formula & space group & system & functional & remark & result \\
\hline
VF2 & Pa-3 & temperature: 300 & Boltzmann equation in PET-OMat, on a structure that the potential relaxed and DFT didn't & without scattering by spins & average lattice thermal conductivity at 300 K from the Boltzmann transport equation with a machine-learned potential 13.29 W/(m K); largest principal value of the lattice thermal conductivity tensor at 300 K (machine learning interatomic potential, phonon BTE) 13.29 W/(m K); lowest directional lattice thermal conductivity at 300 K from the Boltzmann transport equation with a machine-learning interatomic potential 13.29 W/(m K); ratio of maximum to minimum directional lattice thermal conductivity at 300 K from the Boltzmann transport equation with a machine learning interatomic potential 1.00; average isotopically pure lattice thermal conductivity at 300 K (BTE, machine-learning potential) 13.29 W/(m K); κ$_{L}$ along a at 300 K (MLIP, BTE) 13.29 W/(m K) \\
AlZrMg$_{2}$B$_{8}$ & P6/mmm & - & r²SCAN & - & shear modulus 137 GPa; Young's modulus (Y) 327 GPa \\
NiCo$_{2}$Ge$_{6}$ & P$\bar{3}$m1 & - & r²SCAN & - & ρ 7.64 g/cm3; energy relative to competing phases 48 meV/atom; E$_{coh}$ 4.21 eV per atom; DOS at E$_{F}$ 0.28 per eV per atom \\
AlCoO$_{3}$ & R$\bar{3}$ & temperature: 300 & Boltzmann equation in PET-MAD, on a structure that the potential relaxed and DFT didn't & - & average lattice thermal conductivity at 300 K from the Boltzmann transport equation with a machine-learned potential 35.49 W/(m K); largest principal value of the lattice thermal conductivity tensor at 300 K (machine learning interatomic potential, phonon BTE) 36.15 W/(m K); lowest directional lattice thermal conductivity at 300 K from the Boltzmann transport equation with a machine-learning interatomic potential 34.17 W/(m K); ratio of maximum to minimum directional lattice thermal conductivity at 300 K from the Boltzmann transport equation with a machine learning interatomic potential 1.06; average isotopically pure lattice thermal conductivity at 300 K (BTE, machine-learning potential) 35.53 W/(m K); mode-averaged relative phonon linewidth ⟨Γ/ω⟩ (MLFF + BTE, 300 K) 0.55 % \\